DFT results

Compound & Space group & System & Functional & Remark & Surface energy [J m⁻²] \\
\hline
Co3BeAl2 & P-3m1 & (10-13) surface, no spin & r2SCAN meta-GGA & - & 2.93 \\
Sc3ZrRh4SbTe3 & P-43m & (1 1 1) surface & r2SCAN meta-GGA & may be polar & 1.50 \\
C11b molybdenum digermanide & - & (1 1 0) surface & r2SCAN meta-GGA & - & 1.85 \\
MgZnGaSbN4 & Pc & (1 1 0) surface & r2SCAN meta-GGA & - & 1.39 \\
Ag2HgSnS4 & I-4 & (112) surface & r²SCAN+rVV10 & - & 0.56 \\
LiScTi2O6 & R3 & (11-20) surface & r2SCAN meta-GGA & - & 1.31 \\
Cu24Al7Sn & Fm-3m & (1 1 1) surface & r2SCAN meta-GGA & - & 1.64 \\
MgIr & Pm-3m & (1 1 1) surface & r²SCAN+rVV10 & - & 2.04 \\